DFT results

the reaction Ru(dmbd)(CO)3* → Ru(CH3C(CH)C(CH2)CH3)(CO)3* + H* on Ru(10-11), dmbd: 2,3-dimethylbutadiene by harmonic transition-state theory on RPBE//rev-vdW-DF2 (remark: it probably has a faster way to split) -> log10 k_fwd (s⁻¹) at 200 °C 11.2, log10 k_fwd (s⁻¹) at 300 °C 11.6, log10 k_fwd (s⁻¹) at 400 °C 11.9, log10 of the reverse rate constant in s⁻¹ at 300 °C, per site at unit coverages 4.3, log10 of the reactive uptake coefficient per gas-surface collision at T = 300 °C 0.0
elementary step HCOOH* → HCOO* + H* on Br-covered Mo(110) with 5.3 preadsorbed Br atoms per nm², in-plane cell area 1.12 nm² by harmonic transition-state theory on rev-vdW-DF2 (remark: this method missed its lab check on clean surfaces' barriers; the layer rearranges into a higher form than its reference, and a lower one may exist) -> log10 k_fwd (s⁻¹) at 200 °C 10.4, log10 k_fwd (s⁻¹) at 300 °C 11.1, log10 k_fwd (s⁻¹) at 400 °C 11.5, log10 of the reverse rate constant in s⁻¹ at 300 °C, per site at unit coverages 0.5
dissociation of adsorbed cyclo[CH2CH2CH2CH2CH2CH2] into cyclo[CH2CH2CH2CH2CH2CH]* and H* on Ir(211) by harmonic transition-state theory on RPBE//rev-vdW-DF2 (remark: the reactant is unbound in this method, so this means little) -> log10 k_fwd (s⁻¹) at 200 °C 8.4, log10 k_fwd (s⁻¹) at 300 °C 9.1, log10 k_fwd (s⁻¹) at 400 °C 9.7
conversion of surface-bound cyclo[CCHCHCHCHCH] to cyclo[CCCHCHCHCH] by O adatoms, with OH* as co-product, on Rh(111) by harmonic transition-state theory on RPBE//rev-vdW-DF2 -> log10 of the forward reaction rate per site in s⁻¹ at unit coverages and 200 °C -2.2, log10 of the forward reaction rate per site in s⁻¹ at unit coverages and 300 °C 0.5, log10 of the forward reaction rate per site in s⁻¹ at unit coverages and 400 °C 2.4, log10 of the reverse rate constant in s⁻¹ at 300 °C, per site at unit coverages 0.6
SiCl2N(CH3)2(a) → SiClN(CH3)2(a) + Cl(a) on the Si-terminated (112) face of the tetragonal polymorph of MoSi2 by harmonic transition-state theory on r2SCAN+rVV10//rev-vdW-DF2 (remark: the same calculation in rev-vdW-DF2 missed its lab check on barriers) -> log10 k_fwd (s⁻¹) at 200 °C 10.0, log10 k_fwd (s⁻¹) at 300 °C 10.5, log10 k_fwd (s⁻¹) at 400 °C 10.9, log10 of the reverse rate constant in s⁻¹ at 300 °C, per site at unit coverages 9.0